Computed values

Q: What does LDA give for MgO2 in Pa-3 (-3% biaxial strain in the (001) plane, other dimensions held)?
A: The energy relative to the unstrained cell is 21.01 meV/atom and the mean in-plane stress, positive in tension is -12.90 GPa.

Q: What does PBEsol give for wurtzite ZnO in P6₃mc (+1.5% [0001]/[112̄0] shear strain)?
A: The energy relative to the unstrained cell is 0.306 meV/atom and the shear stress is 0.544 GPa.

Task: estimate the HSE06 result for PdPtTa₂ in Cmmm ((001) biaxial strain, ε = +1%) (remark: doubtful).
Answer: energy relative to the unstrained cell 5.051 meV/atom

Q: What does r2SCAN+rVV10 give for W₃Se₂Te₄ in P6̄m2 (uniaxial [0001] strain of -2.4%)?
A: The energy relative to the unstrained cell is 2.107 meV/atom and the uniaxial stress, positive in tension is -1.228 GPa.

Q: What does PET-OMAD-S (machine-learned potential) give for AlV₂C MAX phase in P6₃/mmc ((101̄0) biaxial strain, ε = -0.5%)?
A: The energy relative to the unstrained cell is 0.581 meV/atom and the mean in-plane stress, positive in tension is -1.692 GPa.

Task: estimate the PET-OMAD-S (machine-learned potential) result for wurtzite GaP ((101̄0) biaxial strain, ε = +2.4%).
Answer: energy relative to the unstrained cell 11.43 meV/atom and mean in-plane stress, positive in tension 3.672 GPa

Task: estimate the PET-OMAD-S (machine-learned potential) result for rhombohedral double perovskite BiBa₂SbO₆ ((0001) biaxial strain, ε_∥ = +2%, ε_⊥ = 0).
Answer: energy relative to the unstrained cell 10.86 meV/atom and mean in-plane stress, positive in tension 5.293 GPa

Q: What does PBEsol give for ZnCaSrAs₂ in Cmc2₁ ((100) biaxial strain, ε = +0.8%)?
A: The energy relative to the unstrained cell is 0.836 meV/atom and the mean in-plane stress, positive in tension is 0.684 GPa.